Simulation summary

Formula & Space group & Functional & Magnetization M [Bohr magnetons per atom] \\
\hline
Ga$_{11}$Hf$_3$ & P4/mmm & DFT (PBE) & 0.00 \\
MgVO3 & Cmcm & r2SCAN+U & 0.00 \\